Computed values

Task: estimate the DD-PBE0 on HSE06 geometries result for the (Si_Zr–O_i) defect complex in m-O2Zr (charge +1, spin 1/2, about C1 symmetry, nucleus: Zr with 8 O at 2.04 to 2.71 Å, 2.71 Å from the atom with the most spin) (remark: the isotropic part is numerically unsure by about 3 MHz; the isotropic part lacks core polarization).
Answer: ⁹¹Zr isotropic hyperfine coupling constant 2.57 MHz